Calculated properties

Q: What does r2SCAN give for an atomically thin sheet of MoTe2 (+1.2% in-plane biaxial strain)?
A: The lowest optical phonon frequency at Γ (imaginary shown as negative) is 116.3 cm⁻¹.

Task: estimate the r2SCAN result for rhombohedral Zn3CdS2Se2 (R3m) (-1.2% isotropic strain within the (11-20) plane).
Answer: lowest optical phonon frequency at Γ (imaginary shown as negative) 36.18 cm⁻¹, average high-frequency dielectric constant 5.947 and static refractive index n(0) averaged over directions 2.439